W(110) with a single W adatom
functional: transition-state theory on RPBE with r2SCAN+rVV10's prefactor
remark: the same calculation in r2SCAN+rVV10 missed its lab check on barriers
k$_{hop}$ per path along the easiest direction (T = 25 °C): 0.00045 s⁻¹
k$_{hop}$ per path along the easiest direction (T = 100 °C): 0.60 s⁻¹
k$_{hop}$ per path along the easiest direction (T = 250 °C): 2200 s⁻¹
k$_{hop}$ per path along the easiest direction (T = 400 °C): 210000 s⁻¹

gaseous NiBr(NH2), name: amidobromonickel
functional: ωB97M-V//ωB97X-D3(BJ)
ground-state 2S + 1 value: 3

a-TiO$_2$ with an OH site density of 4.1 sites/nm², reaction O-H* + Hf(NMe2)4 → O-Hf(NMe2)3* + HNMe2 (Hf(NMe2)4 = tetrakis(dimethylamido)hafnium) at a full inhibitor layer of 3-hexyne (bound by hexyne + H* → C6H11*; 2.7 per nm²), 1.46 nm² cell
functional: r2SCAN+rVV10
remark: not checked against measurements; one patch of a glass that a learned potential made
reaction energy from the separated reactants to the separated products: -0.49 eV

low-density amorphous InGaZnO$_4$ (5.24 g/cm³), O atom (bonded to 1 In and 3 Zn at 1.97 to 2.22 Å), defect-free, quenched sample 8
functional: r2SCAN with semicore states
remark: such values missed their lab check; a learned potential made the glass
oxygen-17 quadrupolar coupling C_Q: -1.91 MHz

free-standing (101)-oriented film of polar orthorhombic HfO$_2$ (Pmn21, 6 cation layers thick), indexed on a 3.4 × 5.1 × 3.8 Å cell, 1×2 cell, with 1 × (O²⁻ added on the positive face and O²⁻ taken off on the negative face) per 52 Å² cell
functional: r2SCAN+rVV10
remark: not checked against measurements; it may have no barrier to the lower form; only metastable
avg. O bond length (O CN = 2, negative polar face): 1.95 angstrom
mean net atomic charge from Bader analysis for oxygen bonded to 2 cations on the face at the negative end of the polarisation: -1.22 e
avg. O bond length (O CN = 3, negative polar face): 2.12 angstrom
mean net atomic charge from Bader analysis for oxygen bonded to 3 cations on the face at the negative end of the polarisation: -1.34 e

reaction CH$_3$CC(O)CCHCHC* + O* → CH$_2$CC(O)CCHCHC* + OH* on the Ir(111) surface
functional: rev-vdW-DF2
C-H separation at the saddle point for the dissociating bond: 1.36 angstrom
TS H···O distance (bond formation): 1.43 angstrom
TS imaginary mode frequency with a frozen slab (absolute value): 1342 cm-1
q$_{ads}$(TS), net Bader charge: -1.32 e
zero-point energy correction to the forward activation energy: -0.14 eV

gas-phase dissociation Zr(OiPr)3 → Zr(OiPr)2 + OiPr
functional: B2GP-PLYP-D3(BJ)//ωB97X-D3(BJ)
remark: not checked against measurements; a ground state's spin is unsure
bond strength (BDE, 0 K): 5.39 eV

the gas-phase ion-pair formation e⁻ + Zn(allyl)Cl → Zn(allyl)⁺ + Cl⁻ + e⁻
functional: ωB97M-V//ωB97X-D3(BJ)
remark: not checked against measurements
thermodynamic threshold energy at 0 K: 8.00 eV

initially bare Si0.5Ge0.5(100), with buckled dimers (p(2×2)), after adsorbing 4.9 Br per nm², removal of one surface atom as SiBr(g), 1.23 nm² cell
functional: r2SCAN+rVV10
remark: not checked against measurements; an upper bound; one random arrangement of the alloy
ΔE$_{removal}$ at the most favorable site found, with any ligands drawn from the surface: 4.95 eV

CH$_3$NH$_2$* → CH$_3$NH* + H* on the Si-terminated tetragonal WSi$_2$(112) surface
functional: r2SCAN+rVV10//rev-vdW-DF2
remark: not checked against measurements
ΔE$_{rxn}$ (species adsorbed separately): -0.58 eV

bixbyite In$_2$O$_3$ (space group Ia-3), point defect V$_{In}$, charge -3, on the In site with 6 O at 2.18 Å
functional: r²SCAN
average Bader charge of 6 O atoms 2.5 Å from the defect center: -1.26 e
average Bader charge of 6 In atoms 3.3 Å from the defect center: 1.93 e
average Bader charge of 4 In atoms 3.8 Å from the defect center: 1.92 e

the gas-phase dissociation SiF3(OAc)⁺ → SiF3 + OAc⁺ (rearranged)
functional: ωB97M-V//ωB97X-D3(BJ)
remark: not checked against measurements
0 K dissociation energy: 2.40 eV

bare Mo(110) slab, one impact of a neutral 15 eV Ar atom, incident along the normal, on a line that passes 0.87 Å from Mo at the top and 0.84 Å from Mo 2.1 Å below the top, slab at 0 K, at the moment of the greatest force on the projectile
functional: PBEsol on r2SCAN geometries
remark: not checked against measurements; one trajectory, not a mean
P.E. w.r.t. the resting slab and a non-interacting projectile: 8.89 eV

CH$_2$CHC* dissociation into CHCHC* and H* on the Si-terminated C49-TiSi$_2$(021) surface (a < c < b)
functional: r2SCAN+rVV10//rev-vdW-DF2
remark: not checked against measurements
ΔE$_{rxn}$ (species adsorbed separately): -0.30 eV

bare Cu(111), C atom (in CH3Zn; bonded to 3 H and Zn) of reacted ZnMe2 (split into CH3Zn (on Cu) and CH3 (on Cu)), coverage 1.14 per nm²
functional: r2SCAN+rVV10
remark: other products may be lower
bond length d(C-H): 1.09 angstrom
bond length d(C-Zn): 1.94 angstrom
height h above the top non-H atom of the adsorbate-free slab: 3.9 angstrom

a-Al$_2$O$_3$ with an OH site density of 7.2 sites/nm², MoCl5 adsorbed on a full inhibitor layer of ethanol (bound by EtOH + OH* → C2H5O* + H2O; 5.4 per nm²), less one molecule per cell,, 1.11 nm² cell
functional: HSE06-D3(BJ)//r2SCAN+rVV10
remark: not checked against measurements; one patch of a glass that a learned potential made; the slab has a lower form
adsorption energy for molecular (undissociated) adsorption, negative if favorable: -0.96 eV

amorphous In-Ga-Zn oxide (In:Ga:Zn = 4:2:3), O atom (neighbours Ga at 1.87 Å (which has 3 O), Zn at 2.08 Å (5 O), In at 2.12 Å (6 O), In at 2.28 Å (6 O); 3.2 Å from the defect) at an O vacancy (charge +1; the missing O was bonded to 1 In, 1 Ga and 1 Zn; nearest metals Ga at 1.9 Å, Zn at 2.4 Å, In at 2.5 Å, Zn at 2.9 Å and In at 3.5 Å)
functional: HSE06 on r2SCAN geometries
remark: not checked against measurements; a learned potential made the glass; it may ionize in a larger cell; this form is never the stable one in HSE06
¹⁷O a$_{iso}$: -53.8 MHz
principal value of A(¹⁷O) with the smallest magnitude: -45.4 MHz
intermediate-magnitude ¹⁷O A-tensor principal component: -46.0 MHz
¹⁷O hyperfine principal value (largest in magnitude): -70.0 MHz

Cl-terminated Si(001)-(2×1), band of the Ge-Cl stretch of Cl bonded to Ge (one mode per cell) at the reacting site before the step H(g) + Cl* → HCl(g) (at a surface Ge atom next to Si), 2.4 nm² cell
functional: rev-vdW-DF2
ν̃_harm: 383 cm-1

reaction of MoOCl$_4$ with HCOOH to form MoO(HCOO)Cl$_3$ and HCl in the gas phase
functional: CCSD(T)//ωB97X-D3(BJ)
remark: the same calculation in ωB97M-V missed its lab check on activation energies; the saddle lies below the separated products; its basis overbinds saddles with such heavy atoms, so the barrier is probably too low
ΔH‡(298 K) relative to separated reactants on the singlet surface: -8.3 kJ/mol

Ni/Si-terminated NiSi(111) with adsorbed CH$_2$CC(C)CHCHC
functional: RPBE//rev-vdW-DF2
remark: the same calculation in rev-vdW-DF2 missed its lab check
E$_f$ (vs. CH$_4$(g), H$_2$(g)): 11.00 eV

gaseous NiF⁻, triplet, anion of: nickel monofluoride
functional: ωB97X-D3(BJ)
remark: a ground state's spin is unsure
ZPVE: 0.029 eV
harmonic wavenumber (ω$_e$): 465 cm-1

formation of NH$_3$ and Si(OH)(NH$_2$)(NHSiH$_3$)$_2$ from Si(NH$_2$)$_2$(NHSiH$_3$)$_2$ and H$_2$O in aqueous solution, undissociated molecules at 1 mol/L in pure water, no explicit solvent
functional: DLPNO-CCSD(T)/CBS//B3LYP-D4 plus ωB97M-V/SMD solvation
remark: checked against only a few measurements
free-energy change ΔG from reactants to products at 25 °C: -48.9 kJ/mol

gaseous NbCl5(NH3), name: amminepentachloroniobium
functional: ωB97X-D3(BJ)
maximum bond angle θ(Cl-Nb-N): 179 °

amorphous In-Ga-Zn-O (In:Ga:Zn = 2:1:1), Ga atom (with a share of the trapped electrons; neighbours O at 1.88, 1.89 and 1.99 Å; nearest metal In at 2.80 Å; 1.66 Å from the defect) at an O vacancy (charge 0; the missing O was bonded to 2 In, 1 Ga and 1 Zn; nearest metals Ga at 1.7 Å, In at 2.0 Å, In at 2.2 Å, Zn at 2.2 Å and Zn at 3.1 Å)
functional: r2SCAN ΔSCF
remark: not checked against measurements; a learned potential made the glass; it may ionize in a larger cell
Ga 2p core-level shift (CLS) from the mean Ga binding energy in the pristine film: -0.33 eV